Simulation summary

r²SCAN+rVV10 run on 4-atom Co cluster on TiN(111) terminated by a complete F layer at the positions of the next N layer, lowest-energy geometry found, no chemical reaction with the support (remark: this method missed its lab check; rests on an intact structure that is metastable against reacting with the surface; an idealized termination) finished: binding energy per atom relative to isolated adatoms (positive = bound) = 1.08 eV, energy required to detach a single atom from the cluster onto the bare surface as an isolated adatom = 1.95 eV, energy released per atom on forming the adsorbed cluster from free gas-phase atoms (positive if exothermic) = 2.03 eV, E_frag (2 + 2 atoms, fragments adsorbed) = 2.56 eV
rev-vdW-DF2 run on a 2-atom Pt cluster on bare Si(100), with buckled dimers (p(2×2)), lowest form found, including any reaction with the surface (remark: the same calculation in r2SCAN+rVV10 missed its lab check; an atom lies within the surface; it reacts with the surface, and a lower structure may well be missing) finished: binding energy per atom relative to isolated adatoms (positive = bound) = 0.05 eV
rev-vdW-DF2 run on a 3-atom Ir cluster on α-cristobalite SiO2(101) with 2.4 OSiMe3 and 2.4 OH per nm², lowest form found, unreacted with the surface (remark: the same calculation in r2SCAN+rVV10 missed its lab check; may include a change of the surface itself; an atom lies within the surface; rests on an intact structure that is metastable against reacting with the surface) finished: binding energy per atom relative to isolated adatoms (positive = bound) = 1.85 eV, energy required to detach a single atom from the cluster onto the bare surface as an isolated adatom = 3.42 eV, energy per atom relative to the bulk metal = 3.89 eV, energy released per atom on forming the adsorbed cluster from free gas-phase atoms (positive if exothermic) = 3.81 eV